Formula & Symmetry & System & Method & Remark & Result \\
\hline
C$_2$CsO$_2$Rb & Cmcm & - & vdW-DF-C09 & doubtful & hole mass (harmonic mean over directions) 3.539 m_e \\
AgBSe$_2$ & P-1 & 2D form, 2-layer & r2SCAN+D3(BJ) & - & hole mass (harmonic mean over directions) 1.707 m_e \\
Ti4NiPt3Ge4 & P-43m & - & r²SCAN & - & hole mass (harmonic mean over directions) 0.659 m_e; shear modulus (Hill average) 72.86 GPa; Young's modulus (Hill average) 190.4 GPa; energy of mixing from TiPtGe and TiNiGe in the F-43m structure 14.36 meV/atom; Poisson's ratio (Hill average) 0.307; longitudinal speed of sound in a polycrystal 5.320 km/s \\
Br$_2$CdClCs & P4/mmm & - & r²SCAN & doubtful & hole mass (harmonic mean over directions) 0.538 m_e \\